DFT results

tin substituted for aluminum at the (112)[1-10] symmetrical tilt grain boundary in theta-CuAl2, substituting for Al 0.9 Å from the boundary plane, one solute atom per 0.83 nm² | DFT-r2SCAN (remark: not checked against measurements) | energy change on moving the solute from a substitutional site in bulk CuAl2 to the segregation site: 0.06 eV